Q: What does GGA-PBEsol give for Hf2Ti2CN3 (Cm) (+1.6% biaxial strain in the (001) plane)?
A: The density of states within about 0.2 eV of the Fermi energy is 0.361 states/eV per atom.

Q: What does optB86b-vdW give for WMoN2 (Pmm2) (-2% biaxial strain in the (100) plane)?
A: The density of states within about 0.2 eV of the Fermi energy is 0.518 states/eV per atom, the strain-induced change in total energy is 20.08 meV/atom and the average in-plane stress (σ$_{xx}$ + σ$_{yy}$)/2 (tensile > 0) is -16.19 GPa.

Q: What does r2SCAN meta-GGA give for Zn2Ge (Fd-3m)?
A: The density of states within about 0.2 eV of the Fermi energy is 0.291 states/eV per atom.

Task: estimate the PBE+D3(BJ) result for VPtSe₄ (C2/m).
Answer: density of states within about 0.2 eV of the Fermi energy 0.405 states/eV per atom, spin polarisation in the vicinity of the Fermi level 61.00 % and maximum spin magnetic moment on a single atom 1.264 μ_B

Task: estimate the r²SCAN+D3(BJ) result for ZnSiN2 (P-6m2) (at 3 GPa).
Answer: density of states within about 0.2 eV of the Fermi energy 0.246 states/eV per atom and mean Fermi speed 5.330 10⁵ m/s

Task: estimate the DFT-LDA result for Li2PbPAs (P4mm).
Answer: density of states within about 0.2 eV of the Fermi energy 0.408 states/eV per atom

Q: What does DFT-LDA give for PtPdSi (F$\bar{4}$3m)?
A: The density of states within about 0.2 eV of the Fermi energy is 0.448 states/eV per atom and the mean Fermi speed is 6.467 10⁵ m/s.

Q: What does GGA-PBEsol give for ordered GaP$_{0.25}$As$_{0.5}$Sb$_{0.25}$ (R3m) (remark: doubtful)?
A: The density of states within about 0.2 eV of the Fermi energy is 0.025 states/eV per atom.

Task: estimate the r²SCAN+SOC result for AlMoPt$_2$ (Pmm2).
Answer: density of states within about 0.2 eV of the Fermi energy 0.540 states/eV per atom and mean Fermi speed 3.517 10⁵ m/s

Task: estimate the optB88-vdW result for Nb$_2$CP (Pmc2$_1$) (4.5 GPa).
Answer: density of states within about 0.2 eV of the Fermi energy 0.550 states/eV per atom

Q: What does GGA-PBEsol give for cubic ScN (+2.25% shear deformation between [110] and [001])?
A: The density of states within about 0.2 eV of the Fermi energy is 0.031 states/eV per atom, the strain-induced change in total energy is 2.998 meV/atom and the stress in shear is 3.815 GPa.

Q: What does DFT-LDA give for Ge$_2$C$_3$ (R3m)?
A: The density of states within about 0.2 eV of the Fermi energy is 0.130 states/eV per atom.

Task: estimate the optB88-vdW result for PbSnO2Te (I4mm).
Answer: density of states within about 0.2 eV of the Fermi energy 0.311 states/eV per atom

Task: estimate the revTPSS result for AsGa$_2$AlN$_4$ (P$\bar{4}$2m).
Answer: density of states within about 0.2 eV of the Fermi energy 0.181 states/eV per atom

Task: estimate the revTPSS result for ordered Sn$_{0.5}$Ge$_{0.4}$Si$_{0.1}$ (Cm) (+3% uniaxial strain parallel to [010]).
Answer: density of states within about 0.2 eV of the Fermi energy 0.089 states/eV per atom, strain-induced change in total energy 5.597 meV/atom and applied uniaxial stress (σ > 0 for tension) 2.067 GPa

Task: estimate the GGA-PBEsol result for CoNiSi4 (R-3m) (-1.5% uniaxial strain along [0001]).
Answer: density of states within about 0.2 eV of the Fermi energy 0.177 states/eV per atom, strain-induced change in total energy 2.696 meV/atom and applied uniaxial stress (σ > 0 for tension) -4.414 GPa